Calculated properties

crystal & symmetry & system & theory & remark & result \\
\hline
the reaction Al(acac)* → Al* + acac* on Ru(0001) & - & acac: acetylacetonate & rev-vdW-DF2 & DFT didn't follow the whole path & TS Al···O distance (bond cleavage) 2.92 Å; abs(ν_imag) at the TS, rigid slab 62 1/cm; total net Bader charge of the adsorbed species in the TS geometry -0.15 e; zero-point energy contribution to the forward activation barrier -0.03 eV \\
SiO₂ on strain-relaxed Si₀.₇₅Ge₀.₂₅(001) & - & Si atom (bonded to 1 O at 1.68 Å, 2 Ge at 2.38 to 2.41 Å and 1 Si at 2.42 Å; 1.3 Å into the Si0.75Ge0.25 from the interface) in a stack & PBEsol ΔSCF on HSE06 geometries & atoms' shifts narrowly missed their lab check; one small model of the interface; the alloy is an ordered stand-in; the frozen core made Si's shifts 12% too large in test molecules & Si 2p CLS vs. mean BE inside Si₀.₇₅Ge₀.₂₅ 0.82 eV; initial-state Si 2p binding-energy shift with respect to the average line position in the Si₀.₇₅Ge₀.₂₅ interior 0.60 eV; electronic relaxation contribution to the Si 2p BE shift from the average over interior silicon atoms of the Si₀.₇₅Ge₀.₂₅ 0.22 eV \\
amorphous InGaZnO4 of low density (5.53 g/cm³) & - & O atom (bonded to 1 In, 1 Ga and 2 Zn; 3.08 Å from the defect) at an O vacancy holding two H (charge +2; as one H on metal and a hydroxyl; the missing O was bonded to 2 In, 1 Ga and 1 Zn; nearest metals Ga at 1.7 Å, Zn at 2.0 Å, In at 2.6 Å, In at 2.9 Å and Ga at 3.1 Å) & r²SCAN & not checked against measurements; a learned potential made the glass; without the cell's charged background, about 0.2 eV higher per unit of positive charge; with the core hole its sign may differ & O 1s XPS binding energy shift (initial-state approximation) referenced to the mean of all O sites in the defect-free film 0.63 eV; defect-induced initial-state shift in the O 1s binding energy of the same atom 0.09 eV \\
OH-terminated amorphous SiO₂ (4.1 OH nm⁻²) & - & reaction O-[C3H9Si]* + AlEt3 → O-AlEt2* + [C3H9Si]Et (AlEt3 = triethylaluminium) at a full inhibitor layer of (dimethylamino)trimethylsilane (bound by SiMe3(NMe2) + H* → SiC3H9* + C2H7N; 2.8 per nm²), less one molecule per cell,, surface cell area 1.45 nm², p = 10 Pa & transition-state theory on ωB97M-V//r2SCAN+rVV10 & not checked against measurements; one patch of a glass that a learned potential made; the slab has a lower form; with estimated vibrations & log10 of the forward rate constant from the adsorbed state (s⁻¹) at 250 °C -9.1 \\
gas-phase electron-impact dissociative ionization e + CrF₄ → CrF₃⁺ + F + 2e & - & - & ωB97M-V//ωB97X-D3(BJ) & not checked against measurements & thermochemical onset at 0 K 15.14 eV \\
hydroxylated bixbyite In₂O₃(111) substrate with 3.4 × 10¹⁴ bridging OH groups/cm² & - & S atom (in C2H5S; bonded to C, and to In of the surface; accepting 2 H bonds from O) of reacted EtSH (split into C2H5S (on In) and H (on O)), adsorbate coverage of 0.56 per nm² & r2SCAN+rVV10 & other products may be lower & sulfur–carbon bond length 1.84 Å; adsorbate–substrate bond distance d(S–In) 2.53 Å; shortest H-bond length H···A (accepted from O) 2.36 Å; height above the topmost non-hydrogen atom of the adsorbate-free surface 0.9 Å \\
zinc-blende SiGe & F-43m & B on Si's site next to a vacancy of Si, an ordered alloy, charge 0, spin 1/2, about Cs symmetry, nucleus: Ge with 4 Si at 2.40 to 2.41 Å, 4.0 Å from the atom with the most spin, mean of 2 alike & PBEsol on HSE06 geometries & the isotropic part lacks core polarization & ⁷³Ge Fermi contact hyperfine interaction -7.74 MHz; ⁷³Ge anisotropic hf coupling A_aniso (A∥ = A_iso + 2A_aniso) -1.75 MHz \\
oxygen vacancy (V_O) in amorphous indium gallium zinc oxide with In:Ga:Zn = 2:1:3 & - & sample-averaged, EF = CBM, ½O₂ reference & HISS & a learned potential made the glass; not checked against measurements & formation energy E^f[X^q] of the lowest-energy site, q = +2 2.41 eV; formation energy E^f[X^q] of the lowest-energy site, q = 0 2.83 eV \\
polar o-Hf₀.₅Zr₀.₅O₂ with 6.25% of the cations replaced by Sc and 1.56% of the O sites left vacant as compensation & - & (001) thin film under -1% epitaxial strain, equal biaxial, one Hf₁₅Zr₁₅Sc₂O₆₃ SQS supercell, single-domain, Cartesian 1 along the longest lattice vector of the polar cell, 3 along +P with fluorite as the zero of polarization & r2SCAN+rVV10 & not checked against measurements & elastic stiffness constant C11 415 GPa; elastic stiffness constant C22 401 GPa; elastic stiffness constant C33 409 GPa; elastic stiffness constant C23 141 GPa; elastic stiffness constant C13 130 GPa; elastic stiffness constant C12 177 GPa \\
amorphous InGaZnO_x (In/Ga/Zn molar ratio 3/1/1) & - & O atom (bonded to 2 In, 1 Ga and 1 Zn at 1.95 to 2.35 Å), defect-free quenched configuration #2 & LAK on r2SCAN geometries & such values missed their lab check; a learned potential made the glass; the sign means little, as η is near 1 & C_Q (e²qQ/h) of ¹⁷O -1.92 MHz \\
monoclinic ZrO₂(1̄11) hydroxylated to 4.5 bridged OH groups/nm² & - & C atom (in C5H7O2; bonded to 3 H and C; one of 2 alike) of reacted acetylacetone (enol) (split into C5H7O2 (on Zr) and H (on O)), adsorbate coverage of 0.75 per nm² & r2SCAN+rVV10 & other products may be lower & shortest C–H bond 1.09 Å; max. C-H bond distance 1.10 Å; length of the C–C bond 1.50 Å; height above the topmost non-hydrogen atom of the adsorbate-free surface 1.5 Å \\
isolated neutral Sc–Ni diatomic system & - & lowest-lying state found, measured from the free-atom dissociation limit & scalar-relativistic CCSD(T) & not checked against measurements & interaction energy ΔE_int at 1.2 Å 20.12 eV; interaction energy ΔE_int at 1.3 Å 10.68 eV; interaction energy ΔE_int at 1.4 Å 5.041 eV; interaction energy ΔE_int at 1.5 Å 1.756 eV; interaction energy ΔE_int at 1.6 Å -0.139 eV; interaction energy ΔE_int at 1.8 Å -1.810 eV \\
the reaction SiCl3I* → SiCl3* + I* on Si-terminated Mo3Si(110) & - & - & rev-vdW-DF2 & this method missed its lab check; an adsorbed state has a lower form, perhaps behind a barrier; DFT didn't follow the whole path & forward activation barrier from the adsorbed reactant 0.09 eV \\
BCl₃ on clean Ni(111) & - & adsorbed as the whole molecule, 1.20 per square nanometre & vdW-DF2 & the same calculation in r2SCAN+rVV10 missed its lab check; at best metastable, as a reacted form is lower in r2SCAN+rVV10 & adsorption energy (negative if bound) -0.25 eV \\
monoclinic HfO₂ & P2₁/c, No. 14 & nearest-neighbor Vac(O)–Sn(Hf) pair, 3-fold Hf-coordinated O site, mean distance 2.08 Å, total magnetic moment 1 μB for q = +1 and 0 μB for q = 0 & HISS & one charge is never the lowest (negative U); this method missed its lab check & E(+1/0) - E_VBM 3.40 eV; E_CBM - E(+1/0) 3.18 eV \\
Al$_3$Y & P6$_3$/mmc & chlorine incorporated on the aluminum sublattice & r²SCAN & not checked against measurements & E_f − E_f,min for Cl sites, Al-rich limit bounded by zero native defect formation energy 0.29 eV; E_f − E_f,min for Cl sites, Y-rich limit bounded by zero native defect formation energy 0.00 eV; formation energy above that of the most favorable Cl site, for chemical potentials at the middle of their allowed range 0.00 eV \\
antipolar orthorhombic (Pbca) ZrO2 with Sn on 3.12% of the cation sites and uncompensated vacancies on 3.12% of the O sites & - & stress-free, one quasi-random Zr31SnO62 cell & r²SCAN & not checked against measurements & smallest of the three pseudocubic lattice parameters 5.028 Å; intermediate pseudocubic lattice constant 5.117 Å; maximum pseudocubic lattice parameter 5.276 Å \\
Pt(111) (clean surface) & - & surface Pt atom (bonded to H and 9 Pt; level with the adsorbate-free surface's top heavy atom; one of 3 alike) beside the adsorbed product of the step RuCp2 → C10H9Ru* + H* (RuCp2 dissociates at a C-H bond of a ring), adsorbate coverage of 0.94 per nm² & RPBE ΔSCF on r2SCAN+rVV10 geometries & its lab check passed, but had no case like this; the program warned about the relaxation's electronic state; the product may have lower forms & Pt 4f7/2 BE (vs. EF, one-point calibration to experiment) 70.86 eV; Pt 4f7/2 core-level shift with respect to the substrate line -0.21 eV \\
gaseous PbO & - & name: lead monoxide & ωB97M-V//ωB97X-D3(BJ) & not checked against measurements & vertical electron affinity EA_v 0.72 eV; EA_adiab 0.81 eV; vertical detachment energy (VDE) of the anion 0.86 eV \\
sapphire (Al₂O₃) & - & Br(O), N↑ − N↓ equivalent to 1 μB at q = +2 and 0 μB at q = +1, higher-lying local minimum at q = +1 & HSE06 & one charge is never the lowest (negative U) & E(+2/+1) - E_VBM 1.04 eV; E_CBM - E(+2/+1) 7.07 eV \\
C & Fd3̄m, No. 227 & O(C), defects of charge +2, ignoring scattering from mobile carriers & r2SCAN + T-matrix and Boltzmann transport & this method missed its lab check on dopants that give free carriers & critical defect concentration for a 10% drop in κL at 300 K 2.4e+18 cm⁻³; critical defect concentration for a 50% drop in κL at 300 K 3.6e+19 cm⁻³ \\
zinc-blende BAs & - & Hᵢ, most stable geometry for each charge state & HSE06 & not checked against measurements & formation enthalpy change ΔHf of the defect (q = +1, EF = E_VBM) at -1.5% hydrostatic volumetric strain 103 meV; formation enthalpy change ΔHf of the defect (q = +1, EF = E_VBM) at +1.5% hydrostatic volumetric strain -104 meV; change in defect formation energy at -2% biaxial strain in the (001) plane, most favorable orientation, charge state +1, Fermi level at the VBM 303 meV; change in defect formation energy at +2% biaxial strain in the (001) plane, most favorable orientation, charge state +1, Fermi level at the VBM -28 meV; strain-induced shift in formation energy for the lowest-energy defect orientation, uniaxial stress along [110], -1% strain, q = +1, EF = E_VBM 95 meV; strain-induced shift in formation energy for the lowest-energy defect orientation, uniaxial stress along [110], +1% strain, q = +1, EF = E_VBM -36 meV \\
GaN & - & Ga(N), N↑ − N↓ equivalent to 3 μB at q = +1 and 2 μB at q = 0 & r²SCAN & such energies were too low in their lab check & vertical photoluminescence energy for electron capture at charge +1 0.26 eV; vertical photoionisation energy for electron release from charge state 0 1.31 eV; vertical emission energy for radiative hole capture at charge state 0 1.06 eV; vertical photoionisation energy for hole release from charge state +1 2.11 eV \\
Al(CH₃)Cl₂(ads) on NiAl(110) with Al/Ni termination & - & - & detailed balance with unit sticking on rev-vdW-DF2 & this method missed its lab check on binding energies & lg(k_des/s⁻¹) at T = 200 °C 1.4; lg(k_des/s⁻¹) at T = 300 °C 4.1; lg(k_des/s⁻¹) at T = 400 °C 6.0 \\